First-principles data

LAK ΔSCF on r2SCAN geometries predicts that an In atom (neighbours O at 2.10, 2.11, 2.12, 2.14 and 2.15 Å; nearest metal In at 3.09 Å) in amorphous InGaZnO4 with a low mass density of 4.75 g cm⁻³ (defect-free quenched configuration #7) (remark: not checked against measurements; a learned potential made the glass) has a core-level In 3d binding-energy shift (relative to its element's mean in the defect-free film) of -0.30 eV.

ωB97M-V/SMD//B3LYP-D4 gives aqueous Si(OH)2(O⁻)-OSiH3 (before any attack on the bond shown by the dash) (remark: continuum solvation is poor at so high a charge) a Si-O Wiberg bond order (bond to the leaving group) of 0.64, an intrinsic atomic orbital charge on the central Si of 1.86 e, an intrinsic atomic orbital charge on the leaving O of -1.04 e, a HOMO energy of -9.710 eV and a LUMO energy (may be a diffuse state) of 0.782 eV.

r2SCAN on HSE06 geometries predicts that interstitial hydrogen neighboring a tin substitutional on hafnium in monoclinic HfO2 (#14) (charge 0, spin 1/2, about C1 symmetry, nucleus: O with 3 Hf at 2.12 to 2.22 Å and 1 Sn at 2.34 Å, 2.34 Å from the atom with the most spin) (remark: this charge is never the stable one) has a quadrupole coupling eQVzz/h of ¹⁷O of -0.89 MHz and a net spin on the atom (in its Voronoi cell) of 0.061 electrons.

ωB97X-D3(BJ) predicts that gaseous Si(OH)(OtBu)3⁺ (doublet, cation of: tris(tert-butoxy)(hydroxy)silane) has a zero-point energy of 10.759 eV.

PBEsol (partly with r2SCAN force constants) + T-matrix and Boltzmann transport predicts that a gallium substitutional on indium in zinc-blende InAs (#216) (neutral point defects, number density 1·10²⁰ cm⁻³) (remark: the same calculation in r2SCAN missed its lab check; the host's gap nearly or wholly closes in this functional) has a lattice thermal conductivity at 300 K (with only the defect's mass change) of 18.9 W/(m K) and a lattice thermal conductivity at 300 K (with only the defect's force-constant change) of 18.7 W/(m K).

r2SCAN predicts that an O atom (bonded to 3 In and 1 Zn; 3.82 Å from the defect) at an O vacancy (charge +2; the missing O was bonded to 3 In; nearest metals In at 2.2 Å, In at 2.2 Å, In at 2.7 Å, In at 3.4 Å and In at 3.6 Å) in a-In–Ga–Zn–O with cation ratio In:Ga:Zn = 3:1:1 (remark: such values missed their lab check; a learned potential made the glass; includes a lasting rearrangement of the glass) has a quadrupole coupling C_Q of ¹⁷O of 1.59 MHz and a field-gradient asymmetry η of 0.54.

B3LYP-D4/C-PCM predicts that the second saddle point along the reaction path for Ga–O bond rupture by NH3 in water-solvated Ga(OH)2(H2O)-OGa(OH)2(H2O) (cluster model for Ga2O3) (3 further explicit waters, etchant at 1 mol/L, a path on which the metal first binds the new group; at this point: Ga-O breaks) has a Ga-O distance (bond to the leaving group) of 2.860 Å and a magnitude of the imaginary frequency of 92 cm-1.

PBEsol gives the layered Ruddlesden-Popper perovskite Sr2HfO4 (Pbca (No. 61), (001) film strained biaxially by -2%) (remark: not checked against measurements) a strain energy relative to the stress-free cell of 26.9 meV per formula unit and a mean in-plane stress (positive if tensile) of -1.6 GPa.

LAK on r2SCAN geometries gives an O atom (bonded to 3 In and 1 Zn; 3.74 Å from the defect) at an O vacancy holding two H (charge +2; as one H on metal and a hydroxyl; the missing O was bonded to 2 In and 2 Zn; nearest metals In at 2.0 Å, Zn at 2.1 Å, In at 2.7 Å, Zn at 3.3 Å and Zn at 3.4 Å) in amorphous ternary oxide containing indium and zinc in a mole ratio of 2 to 1 (remark: such values missed their lab check; a learned potential made the glass) a quadrupole coupling C_Q of ¹⁷O of 2.48 MHz.

DLPNO-CCSD(T)/CBS//B3LYP-D4 plus ωB97M-V/SMD solvation predicts that the aqueous cleavage of the Si-O bond of Si(CH=CH2)(OH)2-OSiH3 (a cluster model of a low-k film or a silane's monolayer) by F⁻ (microsolvated by 3 extra waters, 1 mol/L etchant, associative route) (remark: this method missed its lab check) has a Gibbs energy barrier at 25 °C (largest rise from the reactants or any minimum reached first) of 63.5 kJ/mol and a log10 of the Eyring rate per bond in s⁻¹ (25 °C, 1 mol/L of etchant) of 1.7.

r2SCAN gives a platinum substitutional on hafnium in ordered Hf0.5Zr0.5O2 (#7) (net spin moment: 1 μB for charge -1, 0 μB for charge -2, metastable defect configuration for charge -1) (remark: the host also self-traps holes; from an extrapolated curve; such barriers missed their lab check, and real ones can be far lower) a classical capture barrier from the configuration-coordinate curves (hole capture at charge -2) of 0.08 eV.

scalar-relativistic r2SCAN gives an isolated pair of neutral In and Pb atoms (lowest electronic state found, positive if the Pb end is positive) a dipole moment (1.5 Å apart) of 0.01 D, a dipole moment (1.6 Å apart) of -0.12 D, a dipole moment (1.8 Å apart) of -0.37 D, a dipole moment (2 Å apart) of -0.61 D, a dipole moment (2.2 Å apart) of 0.01 D and a dipole moment (2.4 Å apart) of -0.21 D.